With collision theory for hard spheres 5 Å across, we obtain for the gas-phase oxidative addition Rh(C2H4)Cp + PH3 → RhH(C2H4)(PH2)Cp (remark: not checked against measurements; no saddle was found, and the real rate may be far lower; may be far slower at low pressure) a decadic logarithm of an upper limit on the reaction rate constant in cm³ per molecule per second at 100 °C in the high-pressure limit of -9.4, a decadic logarithm of an upper limit on the reaction rate constant in cm³ per molecule per second at 200 °C in the high-pressure limit of -9.3, a decadic logarithm of an upper limit on the reaction rate constant in cm³ per molecule per second at 300 °C in the high-pressure limit of -9.3 and a decadic logarithm of an upper limit on the reaction rate constant in cm³ per molecule per second at 400 °C in the high-pressure limit of -9.3.
Calculations on the (B(Si) + Naᵢ) complex in alpha-quartz silica (space group P3₂21) (q = -1, S = 1/2, approximately C1 symmetry) with r2SCAN on HSE06 geometries (remark: this charge is never the stable one) yield a sum of B atomic spin populations of 0.00 electrons, a sum of Na atomic spin populations of 0.00 electrons, a sum of O atomic spin populations of 0.47 electrons and a sum of Si atomic spin populations of 0.53 electrons.